{"formula": "vanadium disulfide", "case": "ultrathin sheet", "xc": "PW91", "work function φ [eV]": 5.55}
{"formula": "orthorhombic Ba₃ZrTi₂O₉", "sg": "Cmm2, no. 35", "case": "+1.6% (100) biaxial strain, out-of-plane dimension fixed", "xc": "rigid-ion Morse (force field)", "remark": "doubtful", "elastic strain energy [meV/atom]": 8.328, "mean in-plane stress σ_∥ (positive = tensile) [GPa]": 5.954}
{"formula": "orthorhombic TiGeO₄", "sg": "Pnc2, no. 30", "case": "fixed SnGeO₄ cell", "xc": "LDA", "calculated minimum direct band gap [eV]": 2.054}
{"formula": "CdZnO2", "sg": "R3m", "case": "-1% biaxial strain in the (11-20) plane", "xc": "PBE", "elastic strain energy [meV/atom]": 1.521, "mean in-plane stress σ_∥ (positive = tensile) [GPa]": -1.528}